Crystal; Symmetry; System; Theory; Remark; Result
Gd in place of Zr at the 180° domain wall on (010) in polar orthorhombic (Pca21) ZrO2; -; with the tetragonal pattern reversed and the polar layers in register, which is locally Pbca, charge -1, defect at (0, 0, 0) of the non-polar parent's cell, one defect per 54 Å² of wall, wall moving with oxygen crossing the cation plane; LDA on r²SCAN+rVV10 geometries; "not checked against measurements; uncorrected for its images' field, which can attract the wall"; "migration barrier for the domain-wall step through the defect, easier direction 0.710 eV; energy barrier for the domain wall to step through the defect in the harder direction 0.760 eV; E_a for domain-wall motion past the defect (overall, easy direction) 0.746 eV; overall energy barrier for the domain wall to pass the defect, harder direction 0.791 eV"
H interstitial defect in a low-density amorphous InGaZnO4 network (4.75 g cm⁻³); -; mean over O sites bonded to 1 In + 2 Zn; r²SCAN; "a learned potential made the glass; not checked against measurements"; relative site energy versus the average O site (q = +1) -0.38 eV
W (wolfram); Im-3m, #229; [001]-oriented step edge on the (110) face, unreconstructed, one layer high, from the vicinal (320) surface with terraces 11.2 Å wide; PBEsol; -; "drop in ledge energy per repeat length on geometry optimization 240 meV; number of extra broken bonds per step period relative to the terraces (3.28 Å cutoff) 2; period along the step edge 3.16 Å; step height h 2.23 Å"
unsupported (011) nanosheet comprising 8 cationic layers of orthorhombic Pca21-HfO2; -; polar axis c, at +1.5% biaxial strain, bare; r²SCAN+rVV10; "not checked against measurements; it may have no barrier to the lower form; only metastable"; "interlayer spacing between cation layers 1 and 2 (numbered from the positively polarized surface) 1.290 Å; interlayer spacing between cation layers 2 and 3 (numbered from the positively polarized surface) 2.049 Å; interlayer spacing between cation layers 3 and 4 (numbered from the positively polarized surface) 1.646 Å; interlayer spacing between cation layers 4 and 5 (numbered from the positively polarized surface) 2.035 Å; interlayer spacing between cation layers 5 and 6 (numbered from the positively polarized surface) 1.450 Å; interlayer spacing between cation layers 6 and 7 (numbered from the positively polarized surface) 2.062 Å"